| crystal | symmetry | system | theory | remark | result |
|---|---|---|---|---|---|
| NiSi₂ | - | [11-2]-oriented open step edge on the (111) face, fluorite-type, no reconstruction, one-trilayer-high step from the (132) vicinal surface, 7.6 Å wide terraces with full Si-Ni-Si termination, edge termination ranked third in stability by PBEsol at the midpoint of the chemical potential range, minimum coordination number 4 (on Ni), Si-deficient by 1 atom per period with respect to the crystal and its terraces | RPBE on rescaled PBEsol geometries | the same calculation in r2SCAN+rVV10 missed its lab check | step formation energy per period (chemical potentials midway between the pure elements' limits) 965 meV; step formation energy per length (chemical potentials midway between the pure elements' limits) 143.9 meV/Å; step formation energy per period (Ni-rich, at pure Ni's chemical potential) 731 meV; step formation energy per period (Si-rich, at pure Si's chemical potential) 1199 meV |
| Ir | Fm-3m, No. 225 | [11-2]-oriented open step edge on the (111) face, unreconstructed, monatomic step, from vicinal (243), terrace width 8.1 Å | DFT (PBEsol) | the same calculation in r2SCAN+rVV10 missed its lab check | step formation energy per period 1409 meV; step formation energy per length 300.0 meV/Å |
| Cu | Fm-3m, No. 225 | [001]-oriented step edge on the (110) face, unreconstructed, monatomic step, from vicinal (650), terrace width 13.9 Å | RPBE on rescaled PBEsol geometries | the same calculation in r2SCAN+rVV10 missed its lab check | step formation energy per period 116 meV; step formation energy per length 31.4 meV/Å |
| CoSi₂ | - | close-packed ledge of type A, with a fourfold microfacet, on (111)-oriented surfaces, fluorite-type, no reconstruction, one-trilayer-high step from the (113) vicinal surface, 5.4 Å wide terraces with full Si-Co-Si termination, edge termination ranked third in stability by PBEsol at the midpoint of the chemical potential range, minimum coordination number 4 (on Co), Si-deficient by 1 atom per period with respect to the crystal and its terraces | DFT (PBEsol) | the same calculation in r2SCAN+rVV10 missed its lab check | step formation energy per period (chemical potentials midway between the pure elements' limits) 1561 meV; step formation energy per length (chemical potentials midway between the pure elements' limits) 415.6 meV/Å; step formation energy per period (Co-rich, at pure Co's chemical potential) 1124 meV; step formation energy per period (Si-rich, at pure Si's chemical potential) 1999 meV |
| Ru | P6₃/mmc, No. 194 | [1-210] step (for a miscut toward (10-10)) on the (10-11) surface, monolayer-high step on the unreconstructed (40-43) vicinal surface, 18.2 Å wide terraces with closely spaced top two planes, PBEsol minimum-energy edge termination with 8-fold coordinated Ru as its least coordinated atom | r2SCAN+rVV10 on rescaled PBEsol geometries | this method missed its lab check; depends on the convention for the terraces' area, here their perpendicular projection | step formation energy per period 307 meV; step formation energy per length 113.7 meV/Å |
| TiN | Fm-3m, No. 225 | [011]-oriented step edge on the (100) face, one-layer step without reconstruction, taken from a (9 -1 1) vicinal with 13.4 Å terraces, most stable PBEsol edge at the centre of the chemical potential window, lowest coordination at N (CN 3), 0.5 more N per period along the step than bulk and terraces account for | RPBE on rescaled PBEsol geometries | the same calculation in r2SCAN+rVV10 missed its lab check | step formation energy per period (chemical potentials midway between the pure elements' limits) 827 meV; step formation energy per length (chemical potentials midway between the pure elements' limits) 273.3 meV/Å; step formation energy per period (Ti-rich, at pure Ti's chemical potential) 1595 meV; step formation energy per period (N-rich, at pure N's chemical potential) 60 meV |
| Al | Fm-3m | step along [011] on the (100) surface, unreconstructed, one layer high, from the vicinal (7 -1 1) surface with terraces 9.9 Å wide | LDA on rescaled PBEsol geometries | the same calculation in r2SCAN+rVV10 missed its lab check; not converged with the slab's thickness or the k-mesh | step formation energy per period 119 meV; step formation energy per length 42.2 meV/Å |
| Mo | Im-3m, No. 229 | [001]-oriented step edge on the (110) face, unreconstructed, monatomic step, from vicinal (320), terrace width 11.1 Å | RPBE on rescaled PBEsol geometries | the same calculation in r2SCAN+rVV10 missed its lab check | step formation energy per period 600 meV; step formation energy per length 189.0 meV/Å |
| NiAl | Pm-3m | step along [1-10] on the (110) surface, unreconstructed, one layer high, from the vicinal (4 4 -1) surface with terraces 11.4 Å wide, lowest-energy edge termination in PBEsol at midway chemical potentials, whose least coordinated atom is Al with 7 neighbours, with 0.5 more Al atoms per period than the crystal and its terraces would have | LDA on rescaled PBEsol geometries | the same calculation in r2SCAN+rVV10 missed its lab check | step formation energy per period (chemical potentials midway between the pure elements' limits) 441 meV; step formation energy per length (chemical potentials midway between the pure elements' limits) 110.0 meV/Å; step formation energy per period (Ni-rich, at pure Ni's chemical potential) 796 meV; step formation energy per period (Al-rich, at pure Al's chemical potential) 86 meV |
| RuAl | Pm-3m | step along [001] on the (110) surface, unreconstructed, one layer high, from the vicinal (430) surface with terraces 14.7 Å wide, second lowest-energy edge termination in PBEsol at midway chemical potentials, whose least coordinated atom is Ru with 8 neighbours, with 0.5 fewer Al atoms per period than the crystal and its terraces would have | DFT (PBEsol) | the same calculation in r2SCAN+rVV10 missed its lab check; the unreconstructed terrace may be unstable against steps | step formation energy per period (chemical potentials midway between the pure elements' limits) 1312 meV; step formation energy per length (chemical potentials midway between the pure elements' limits) 440.7 meV/Å; step formation energy per period (Ru-rich, at pure Ru's chemical potential) 1005 meV; step formation energy per period (Al-rich, at pure Al's chemical potential) 1619 meV |
| Al3Sc | - | open step along [11-2] on the (111) surface, L12 structure, unreconstructed, one layer high, from the vicinal (243) surface with terraces 8.6 Å wide, lowest-energy edge termination in PBEsol at midway chemical potentials, whose least coordinated atom is Sc with 6 neighbours, with 0.33 more Sc atoms per period than the crystal and its terraces would have | LDA on rescaled PBEsol geometries | the same calculation in r2SCAN+rVV10 missed its lab check | step formation energy per period (chemical potentials midway between the pure elements' limits) 1272 meV; step formation energy per length (chemical potentials midway between the pure elements' limits) 128.6 meV/Å; step formation energy per period (Al-rich, at pure Al's chemical potential) 1604 meV; step formation energy per period (Sc-rich, at pure Sc's chemical potential) 940 meV |
| MoSi₂ | - | [1-11]-oriented step edge on the (110) face, C11b structure, unreconstructed, one layer high, from the vicinal (3 2 -1) surface with terraces 9.8 Å wide, lowest-energy edge termination in PBEsol at midway chemical potentials, whose least coordinated atom is Si with 5 neighbours, stoichiometric | r2SCAN+rVV10 on rescaled PBEsol geometries | this method missed its lab check | step formation energy per period 500 meV; step formation energy per length 110.8 meV/Å |